DFT results

Q: What does DFT-HSE06 give for SiGeO4 [C2221]?
A: The ρ is 2.990 g/cm³, the average nearest-neighbor distance is 1.635 Å, the a-axis lattice constant is 7.189 Å, the cell length b is 7.173 Å, the lattice parameter c is 7.095 Å and the average bond length from Si to its 4 closest atoms is 1.617 Å.

Q: What does DFT-r2SCAN give for As4 Be4 Ge3 P2 Sb2 Si1 [P1, no. 1]?
A: The ρ is 4.537 g/cm³, the average nearest-neighbor distance is 2.272 Å, the a-axis lattice constant is 6.655 Å, the cell length b is 6.677 Å, the lattice parameter c is 7.728 Å and the average bond length from Ge to its 4 closest atoms is 2.467 Å.

Q: What does DFT-HSE06 give for Ca4GeTe3Se2 [P1]?
A: The ρ is 4.345 g/cm³, the average nearest-neighbor distance is 2.916 Å, the a-axis lattice constant is 6.247 Å, the cell length b is 7.522 Å, the lattice parameter c is 7.550 Å and the average bond length from Se to its 6 closest atoms is 3.045 Å.

Task: estimate the DFT-HSE06 result for Ag1 Al1 Ga1 Li1 S4 [I-4, no. 82].
Answer: ρ 3.395 g/cm³, average nearest-neighbor distance 2.325 Å, a-axis lattice constant 5.665 Å, lattice parameter c 10.36 Å, average bond length from Al to its 4 closest atoms 2.259 Å and average bond length from Ga to its 4 closest atoms 2.290 Å

Task: estimate the DFT-r2SCAN result for Al8 Co5 Cu1 Ni2 [Amm2, no. 38].
Answer: ρ 6.131 g/cm³, average nearest-neighbor distance 2.459 Å, a-axis lattice constant 5.747 Å, cell length b 5.698 Å, lattice parameter c 11.44 Å and average bond length from Cu to its 8 closest atoms 2.514 Å

Task: estimate the DFT-r2SCAN result for Cd2 Ni1 Pd4 Pt3 Sc4 Zn2 [Fmm2, no. 42].
Answer: ρ 10.30 g/cm³, average nearest-neighbor distance 2.737 Å, a-axis lattice constant 8.362 Å, cell length b 8.414 Å, lattice parameter c 14.71 Å and average bond length from Pt to its 12 closest atoms 2.856 Å

Q: What does DFT-HSE06 give for Cs2 F6 Rb1 Sc1 [Fm-3m, no. 225]?
A: The ρ is 4.015 g/cm³, the average nearest-neighbor distance is 2.357 Å, the a-axis lattice constant is 9.451 Å, the average bond length from Cs to its 6 closest atoms is 3.359 Å and the average bond length from Rb to its 6 closest atoms is 2.704 Å.

Q: What does DFT-r2SCAN give for B4 Fe1 W3 [Pc, no. 7]?
A: The ρ is 13.51 g/cm³, the average nearest-neighbor distance is 2.064 Å, the a-axis lattice constant is 4.386 Å, the cell length b is 4.389 Å, the lattice parameter c is 8.587 Å and the angle between the a and c axes of the conventional cell is 104.6 deg.

Task: estimate the DFT-HSE06 result for Ba4 S7 Se1 Si2 [P1, no. 1].
Answer: ρ 3.874 g/cm³, average nearest-neighbor distance 2.420 Å, a-axis lattice constant 6.708 Å, cell length b 6.827 Å, lattice parameter c 8.965 Å and average nearest-neighbor distance for selenium atoms 2.260 Å

Q: What does DFT-HSE06 give for Cl5 I1 Li4 Tl2 [I-42m, no. 121]?
A: The ρ is 4.001 g/cm³, the average nearest-neighbor distance is 2.552 Å, the a-axis lattice constant is 5.601 Å, the lattice parameter c is 19.60 Å, the average bond length from I to its 2 closest atoms is 2.708 Å and the average bond length from Cl to its 2 closest atoms is 2.414 Å.

Q: What does DFT-r2SCAN give for Ba2Zn6In [P-3m1]?
A: The ρ is 6.264 g/cm³, the average nearest-neighbor distance is 2.816 Å, the a-axis lattice constant is 6.181 Å, the lattice parameter c is 6.264 Å and the average bond length from Ba to its 18 closest atoms is 3.586 Å.

Task: estimate the DFT-r2SCAN result for Hf3 Mo2 N8 Ti3 [P2/m, no. 10].
Answer: ρ 9.741 g/cm³, average nearest-neighbor distance 2.165 Å, a-axis lattice constant 5.357 Å, cell length b 3.096 Å, lattice parameter c 10.27 Å and angle between the a and c axes of the conventional cell 100.1 deg

Q: What does DFT-r2SCAN give for Al2 In3 Te6 Y1 [C2/m, no. 12]?
A: The ρ is 5.624 g/cm³, the average nearest-neighbor distance is 2.986 Å, the a-axis lattice constant is 7.398 Å, the cell length b is 12.73 Å, the lattice parameter c is 8.232 Å and the angle between the a and c axes of the conventional cell is 107.3 deg.

Q: What does DFT-HSE06 give for Ac1 Cl4 Cs1 [Fd-3m, no. 227]?
A: The ρ is 3.983 g/cm³, the average nearest-neighbor distance is 3.077 Å, the a-axis lattice constant is 14.96 Å and the average bond length from Cs to its 8 closest atoms is 3.452 Å.

Q: What does DFT-r2SCAN give for Ge3 Sc4 Si1 Ti4 [I4mm, no. 107]?
A: The ρ is 4.628 g/cm³, the average nearest-neighbor distance is 2.746 Å, the a-axis lattice constant is 5.516 Å, the lattice parameter c is 14.56 Å, the average bond length from Si to its 9 closest atoms is 2.774 Å and the average bond length from Ge to its 9 closest atoms is 2.789 Å.

Q: What does DFT-r2SCAN give for Hf8MoW3Pb4 [I4/mmm]?
A: The ρ is 14.79 g/cm³, the average nearest-neighbor distance is 2.942 Å, the a-axis lattice constant is 7.034 Å, the lattice parameter c is 13.18 Å, the average bond length from Mo to its 8 closest atoms is 2.903 Å and the average bond length from W to its 8 closest atoms is 2.900 Å.

Q: What does DFT-PBEsol give for BaAg2VSe4 [I222]?
A: The ρ is 5.912 g/cm³, the average nearest-neighbor distance is 2.522 Å, the a-axis lattice constant is 6.737 Å, the cell length b is 7.315 Å, the lattice parameter c is 8.206 Å and the average bond length from Se to its 3 closest atoms is 2.589 Å.

Task: estimate the DFT-r2SCAN result for S1 Se1 Si4 Te2 Zr4 [I4mm, no. 107].
Answer: ρ 5.702 g/cm³, average nearest-neighbor distance 2.708 Å, a-axis lattice constant 5.106 Å, lattice parameter c 18.84 Å, average bond length from Se to its 4 closest atoms 2.755 Å and average bond length from S to its 4 closest atoms 2.699 Å

Q: What does DFT-PBEsol give for Co8 Sc4 Ti1 Zr3 [Pm-3m, no. 221]?
A: The ρ is 6.903 g/cm³, the average nearest-neighbor distance is 2.636 Å, the a-axis lattice constant is 6.162 Å, the average bond length from Ti to its 8 closest atoms is 2.604 Å and the average bond length from Zr to its 8 closest atoms is 2.690 Å.

Q: What does DFT-r2SCAN give for Bi3SbGe2O10 [P1]?
A: The ρ is 7.487 g/cm³, the average nearest-neighbor distance is 1.941 Å, the a-axis lattice constant is 5.358 Å, the cell length b is 5.502 Å, the lattice parameter c is 8.358 Å and the average bond length from Bi to its 6 closest atoms is 2.388 Å.

Q: What does rVV10 give for ZrSnPtSe3Te3 [Cm]?
A: The ρ is 6.861 g/cm³, the average nearest-neighbor distance is 2.743 Å, the a-axis lattice constant is 36.93 Å, the cell length b is 3.975 Å, the lattice parameter c is 6.874 Å and the angle between the a and c axes of the conventional cell is 100.6 deg.

Q: What does DFT-PBEsol give for Cs2 In9 Rb1 [I-4m2, no. 119]?
A: The ρ is 5.543 g/cm³, the average nearest-neighbor distance is 3.142 Å, the a-axis lattice constant is 7.072 Å, the lattice parameter c is 16.59 Å, the average bond length from Cs to its 16 closest atoms is 4.155 Å and the average bond length from Rb to its 16 closest atoms is 4.110 Å.

Task: estimate the DFT-r2SCAN result for Hf3 N8 Sc6 Ti1 [Cm, no. 8].
Answer: ρ 7.028 g/cm³, average nearest-neighbor distance 2.216 Å, a-axis lattice constant 26.17 Å, cell length b 3.177 Å, lattice parameter c 5.500 Å and angle between the a and c axes of the conventional cell 93.98 deg

Q: What does DFT-PBEsol give for Hf2AgPdCu2 [I4/mmm]?
A: The ρ is 12.12 g/cm³, the average nearest-neighbor distance is 2.733 Å, the a-axis lattice constant is 4.760 Å, the lattice parameter c is 16.90 Å, the average bond length from Pd to its 10 closest atoms is 2.794 Å and the average bond length from Ag to its 10 closest atoms is 2.785 Å.

Q: What does DFT-r2SCAN give for Co5 P2 Sr1 [Immm, no. 71]?
A: The ρ is 7.117 g/cm³, the average nearest-neighbor distance is 2.283 Å, the a-axis lattice constant is 3.578 Å, the cell length b is 6.381 Å, the lattice parameter c is 9.079 Å and the average nearest-neighbor distance for cobalt atoms is 2.200 Å.

Task: estimate the rev-vdW-DF2 result for Mn2 Rh1 Se8 V1 [P-1, no. 2].
Answer: ρ 6.204 g/cm³, average nearest-neighbor distance 2.470 Å, a-axis lattice constant 6.633 Å, cell length b 6.666 Å, lattice parameter c 6.954 Å and average bond length from Rh to its 6 closest atoms 2.503 Å

Task: estimate the DFT-PBEsol result for Cd2 Mn1 Pd3 Ti2 [Fmmm, no. 69] (remark: doubtful).
Answer: ρ 9.230 g/cm³, average nearest-neighbor distance 2.699 Å, a-axis lattice constant 6.357 Å, cell length b 8.728 Å, lattice parameter c 9.011 Å and average bond length from Mn to its 12 closest atoms 2.864 Å

Task: estimate the DFT-r2SCAN result for Nb4VMo3Cr16 [P-43m].
Answer: ρ 8.088 g/cm³, average nearest-neighbor distance 2.540 Å, a-axis lattice constant 6.816 Å, average bond length from V to its 16 closest atoms 2.844 Å and average bond length from Mo to its 16 closest atoms 2.861 Å

Task: estimate the DFT-r2SCAN result for Ba3 Bi4 O10 Sr1 [Pmc2<sub>1</sub>, no. 26].
Answer: ρ 6.555 g/cm³, average nearest-neighbor distance 2.196 Å, a-axis lattice constant 6.390 Å, cell length b 8.017 Å, lattice parameter c 14.79 Å and average bond length from Sr to its 6 closest atoms 2.577 Å

Task: estimate the DFT-r2SCAN result for Al1 Ga1 Pt6 [I-42m, no. 121].
Answer: ρ 17.67 g/cm³, average nearest-neighbor distance 2.600 Å, average bond length from Al to its 12 closest atoms 2.768 Å and average bond length from Ga to its 12 closest atoms 2.768 Å

Task: estimate the DFT-r2SCAN result for Ge1 Pt10 Sc2 Si1 [I4/mmm, no. 139].
Answer: ρ 16.00 g/cm³, average nearest-neighbor distance 2.570 Å, a-axis lattice constant 5.612 Å, lattice parameter c 14.12 Å, average bond length from Si to its 8 closest atoms 2.472 Å and average bond length from Ge to its 8 closest atoms 2.504 Å

Q: What does DFT-r2SCAN give for Ti3NbCo4Si4 [Pm]?
A: The ρ is 5.596 g/cm³, the average nearest-neighbor distance is 2.376 Å, the a-axis lattice constant is 6.604 Å, the cell length b is 3.809 Å, the lattice parameter c is 7.238 Å and the angle between the a and c axes of the conventional cell is 107.7 deg.